First-principles data

r²SCAN+rVV10 gives planar-constrained hexagonal h-ZnO doped with Y on 12.5% of cation sites and charge-balanced by 6.25% cation vacancies (zero pressure, one Zn39Y6O48 SQS) an effective coordination number (ECN) of Zn of 4.3, a mean bond distance of Zn to its bonded neighbours of 2.021 angstrom, an effective coordination number (ECN) of Y of 4.9, a mean bond distance of Y to its bonded neighbours of 2.219 angstrom, an effective coordination number (ECN) of O of 4.0 and a mean bond distance of O to its bonded neighbours of 2.042 angstrom.

r²SCAN+rVV10 gives zinc blende Zn0.67Mg0.33O with Be on 4.17% of the cation sites (stress-free, one quasi-random Zn30Mg16Be2O48 cell) an effective coordination number (ECN) of Zn of 4.0, a mean bond distance of Zn to its bonded neighbours of 1.969 angstrom, an effective coordination number (ECN) of Mg of 4.0, a mean bond distance of Mg to its bonded neighbours of 1.958 angstrom, an effective coordination number (ECN) of Be of 4.0 and a mean bond distance of Be to its bonded neighbours of 1.695 angstrom.

r²SCAN+rVV10 gives Na-Al codoped zincblende ZnO with 4.17% and 4.17% of the cations replaced, respectively (zero pressure, one Zn44Na2Al2O48 SQS) an effective coordination number (ECN) of Zn of 4.0, a mean bond distance of Zn to its bonded neighbours of 1.965 angstrom, an effective coordination number (ECN) of Al of 4.0, a mean bond distance of Al to its bonded neighbours of 1.784 angstrom, an effective coordination number (ECN) of Na of 4.0 and a mean bond distance of Na to its bonded neighbours of 2.175 angstrom.

r²SCAN+rVV10 predicts that a cell of 16 ZnO formula units in the NaCl structure with 4 Be substituting for Zn (SG P1, 1 SQS cell, unstressed) (remark: not checked against measurements; the rock-salt cell is probably only metastable; the rock-salt cell is far from its ideal form; functionals give different forms of the rock-salt cell) has an ECN of Zn of 4.9, a maximum displacement of zinc atoms from their ideal sites of 0.45 angstrom and a maximum displacement of oxygen atoms from their ideal sites of 0.88 angstrom.